formula	functional	remark	result
BaTiO3/SrTiO3 on SrTiO3(001)	a dielectric-dependent hybrid + SOC	this method failed a lab check: barrier for electrons	band offset CBM(SrTiO3) − CBM(BaTiO3) 0.174 eV
Mg0.375Zn0.625O/Mg0.1875Zn0.8125O on GaN(0001)	HSE06 + SOC	-	band offset CBM(Mg0.1875Zn0.8125O) − CBM(Mg0.375Zn0.625O) -0.292 eV; theoretical band gap Eg of Mg0.375Zn0.625O 3.332 eV; theoretical band gap Eg of Mg0.1875Zn0.8125O 2.844 eV
In0.6875Ga0.3125As/InAs on InP(001)	HSE06 + SOC	-	band offset CBM(InAs) − CBM(In0.6875Ga0.3125As) -0.068 eV; band offset VBM(In0.6875Ga0.3125As) − VBM(InAs) -0.090 eV; theoretical band gap Eg of In0.6875Ga0.3125As 0.477 eV; theoretical band gap Eg of InAs 0.319 eV
PbHf0.75Sn0.25O3/LaSc0.5Lu0.5O3 heterojunction, pseudomorphic on PbHf0.75Sn0.25O3(001)	a dielectric-dependent hybrid + SOC	this method failed a lab check: barrier for electrons	band offset CBM(LaSc0.5Lu0.5O3) − CBM(PbHf0.75Sn0.25O3) 2.237 eV
In0.625Ga0.375As0.875Sb0.125/AlAs0.8125Sb0.1875 on InP(110)	HSE06 + SOC	-	band offset CBM(AlAs0.8125Sb0.1875) − CBM(In0.625Ga0.375As0.875Sb0.125) 0.809 eV; band offset VBM(In0.625Ga0.375As0.875Sb0.125) − VBM(AlAs0.8125Sb0.1875) 0.437 eV; theoretical band gap Eg of In0.625Ga0.375As0.875Sb0.125 0.357 eV; theoretical band gap Eg of AlAs0.8125Sb0.1875 1.603 eV
CdSTe (Te fraction 0.0625)/Hg0.375Mg0.625S0.5625Se0.4375 heterojunction, pseudomorphic on InP(001)	HSE06 + SOC	-	band offset CBM(Hg0.375Mg0.625S0.5625Se0.4375) − CBM(CdS0.9375Te0.0625) 0.125 eV; band offset VBM(CdS0.9375Te0.0625) − VBM(Hg0.375Mg0.625S0.5625Se0.4375) 0.093 eV; theoretical band gap Eg of CdS0.9375Te0.0625 1.790 eV; theoretical band gap Eg of Hg0.375Mg0.625S0.5625Se0.4375 2.008 eV
BaSnO3/LaLuO3 on LaLuO3(001)	a dielectric-dependent hybrid + SOC	this method failed a lab check: barrier for electrons	band offset CBM(LaLuO3) − CBM(BaSnO3) 4.577 eV
Cd0.3125Mg0.6875S/Ge on GaAs(110)	HSE06 + SOC	this method failed a lab check: barrier for electrons	band offset CBM(Ge) − CBM(Cd0.3125Mg0.6875S) -0.119 eV
InAlAs (In fraction 0.125)/In0.375Ga0.625As0.25P0.75 heterojunction, pseudomorphic on AlAs(001)	HSE06 + SOC	-	band offset CBM(In0.375Ga0.625As0.25P0.75) − CBM(In0.125Al0.875As) -0.095 eV; band offset VBM(In0.125Al0.875As) − VBM(In0.375Ga0.625As0.25P0.75) -0.118 eV; theoretical band gap Eg of In0.125Al0.875As 1.890 eV; theoretical band gap Eg of In0.375Ga0.625As0.25P0.75 1.677 eV
Cd0.1875Mg0.8125S0.5Te0.5/GaPSb (Sb fraction 0.875) heterojunction, pseudomorphic on GaP0.125Sb0.875(110)	HSE06 + SOC	this method failed a lab check: barrier for electrons	band offset CBM(GaP0.125Sb0.875) − CBM(Cd0.1875Mg0.8125S0.5Te0.5) -0.280 eV
Al0.0625Ga0.9375N/Al0.5625Ga0.4375N on GaN(0001)	HSE06 + SOC	-	band offset CBM(Al0.5625Ga0.4375N) − CBM(Al0.0625Ga0.9375N) 0.582 eV; theoretical band gap Eg of Al0.0625Ga0.9375N 3.346 eV; theoretical band gap Eg of Al0.5625Ga0.4375N 4.217 eV
AlAsSb (Sb fraction 0.1875)/InGaP (In fraction 0.5625) heterojunction, pseudomorphic on GaP0.5625Sb0.4375(001)	HSE06 + SOC	-	band offset CBM(In0.5625Ga0.4375P) − CBM(AlAs0.8125Sb0.1875) -0.118 eV; band offset VBM(AlAs0.8125Sb0.1875) − VBM(In0.5625Ga0.4375P) 0.199 eV; theoretical band gap Eg of AlAs0.8125Sb0.1875 1.648 eV; theoretical band gap Eg of In0.5625Ga0.4375P 1.729 eV
InGaAs (In fraction 0.6875)/In0.9375Al0.0625As0.6875P0.3125 heterojunction, pseudomorphic on In0.75Ga0.25As(001)	HSE06 + SOC	-	band offset CBM(In0.9375Al0.0625As0.6875P0.3125) − CBM(In0.6875Ga0.3125As) 0.190 eV; band offset VBM(In0.6875Ga0.3125As) − VBM(In0.9375Al0.0625As0.6875P0.3125) 0.150 eV; theoretical band gap Eg of In0.6875Ga0.3125As 0.412 eV; theoretical band gap Eg of In0.9375Al0.0625As0.6875P0.3125 0.752 eV
BaSn0.5Ti0.5O3/Y0.5Bi0.5ScO3 heterojunction, pseudomorphic on Y0.5Bi0.5ScO3(001)	a dielectric-dependent hybrid + SOC	this method failed a lab check: barrier for electrons	band offset CBM(Y0.5Bi0.5ScO3) − CBM(BaSn0.5Ti0.5O3) 0.583 eV
SiGe (Ge fraction 0.53125)/SiSn (Sn fraction 0.125) heterojunction, pseudomorphic on Si0.75Ge0.25(001)	HSE06 + SOC	-	band offset CBM(Si0.875Sn0.125) − CBM(Si0.46875Ge0.53125) -0.219 eV; band offset VBM(Si0.46875Ge0.53125) − VBM(Si0.875Sn0.125) 0.061 eV; theoretical band gap Eg of Si0.46875Ge0.53125 0.879 eV; theoretical band gap Eg of Si0.875Sn0.125 0.721 eV
In0.125Al0.875P/GaAs0.0625P0.9375 on Al0.5Ga0.5P(001)	HSE06 + SOC	-	band offset CBM(GaAs0.0625P0.9375) − CBM(In0.125Al0.875P) 0.536 eV; band offset VBM(In0.125Al0.875P) − VBM(GaAs0.0625P0.9375) -0.472 eV; theoretical band gap Eg of In0.125Al0.875P 2.117 eV; theoretical band gap Eg of GaAs0.0625P0.9375 2.181 eV